At the DFT-r2SCAN level, Mg6PdO8 (space group Fm-3m) shows an occupation n_4d per Pd atom of 7.9, a band center ε_4d − E$_{VBM}$ of occupied Pd states of -3.27 eV, an occupation n_2p per O atom of 5.3 and a band center ε_2p − E$_{VBM}$ of occupied O states of -2.17 eV.

At the DFT-r2SCAN level, RaCe2EuO6 (space group Pmc21) shows an occupation n_4f per Eu atom of 6.7, an occupied Eu 4f band centre relative to E$_{F}$ of -0.32 eV, an occupation n_2p per O atom of 4.8 and an occupied O 2p band centre relative to E$_{F}$ of -3.83 eV.

According to DFT-r2SCAN, HfMoAg (space group P4/nmm) has an occupation n_5d per Hf atom of 3.0, an occupied Hf 5d band centre relative to E$_{F}$ of -2.33 eV, an occupation n_4d per Mo atom of 5.2, an occupied Mo 4d band centre relative to E$_{F}$ of -2.31 eV, an occupation n_4d per Ag atom of 9.7 and an occupied Ag 4d band centre relative to E$_{F}$ of -5.57 eV.

At the DFT-r2SCAN level, hexagonal Y$_{2}$Co$_{2}$Te (space group P6$_{3}$/mmc) shows an occupation n_4d per Y atom of 2.1, an occupied Y 4d band centre relative to E$_{F}$ of -2.58 eV, an occupation n_3d per Co atom of 7.8, an occupied Co 3d band centre relative to E$_{F}$ of -2.47 eV, an occupation n_5s per Te atom of 1.7 and an occupied Te 5s band centre relative to E$_{F}$ of -11.76 eV.

According to DFT-r2SCAN, orthorhombic ZrVAs (space group Pnma) has an occupation n_4p per As atom of 3.7 and an occupied As 4p band centre relative to E$_{F}$ of -4.61 eV.

According to r2SCAN+rVV10, orthorhombic Ga$_{2}$SnGeS$_{6}$ (space group Fdd2) has an occupation n_4s per Ga atom of 0.9, a band center ε_4s − E$_{VBM}$ of occupied Ga states of -7.70 eV, an occupation n_4p per Ga atom of 1.7, an occupation n_5s per Sn atom of 1.9, a band center ε_5s − E$_{VBM}$ of occupied Sn states of -5.09 eV and an occupation n_5p per Sn atom of 1.4.

At the DFT-r2SCAN level, Na2NbReO6 (space group P21/c) shows an occupation n_4d per Nb atom of 2.7, an occupied Nb 4d band centre relative to E$_{F}$ of -5.78 eV, an occupation n_5d per Re atom of 4.3, an occupied Re 5d band centre relative to E$_{F}$ of -5.63 eV, an occupation n_2p per O atom of 4.9 and an occupied O 2p band centre relative to E$_{F}$ of -5.07 eV.

At the DFT-r2SCAN level, La2Ni3Ga (space group Fmmm) shows an occupation n_5d per La atom of 2.3, an occupied La 5d band centre relative to E$_{F}$ of -2.20 eV, an occupation n_4f per La atom of 0.2, an occupied La 4f band centre relative to E$_{F}$ of -1.55 eV, an occupation n_3d per Ni atom of 8.9 and an occupied Ni 3d band centre relative to E$_{F}$ of -1.73 eV.

At the DFT-r2SCAN level, rhombohedral BaNi$_{2}$Rh (space group R3m) shows an occupation n_5p per Ba atom of 6.0, an occupied Ba 5p band centre relative to E$_{F}$ of -13.68 eV, an occupation n_3d per Ni atom of 8.8, an occupied Ni 3d band centre relative to E$_{F}$ of -1.86 eV, an occupation n_4d per Rh atom of 8.6 and an occupied Rh 4d band centre relative to E$_{F}$ of -2.67 eV.

At the DFT-r2SCAN level, orthorhombic Fe$_{5}$Zn$_{3}$ (space group Pmm2) shows an occupation n_3d per Fe atom of 6.8, an occupied Fe 3d band centre relative to E$_{F}$ of -2.75 eV, an occupation n_3d per Zn atom of 10 and an occupied Zn 3d band centre relative to E$_{F}$ of -7.66 eV.

At the r2SCAN+rVV10 level, BaRhIrSb2 (space group I-4m2) shows an occupation n_5p per Ba atom of 6.0, an occupied Ba 5p band centre relative to E$_{F}$ of -14.25 eV, an occupation n_4d per Rh atom of 8.5, an occupied Rh 4d band centre relative to E$_{F}$ of -2.93 eV, an occupation n_5d per Ir atom of 8.2 and an occupied Ir 5d band centre relative to E$_{F}$ of -3.15 eV.

At the DFT-r2SCAN level, monoclinic Pd$_{8}$SnSb$_{2}$ (space group Cm) shows an occupation n_5s per Sb atom of 1.5, an occupied Sb 5s band centre relative to E$_{F}$ of -10.39 eV, an occupation n_5p per Sb atom of 3.2 and an occupied Sb 5p band centre relative to E$_{F}$ of -4.42 eV.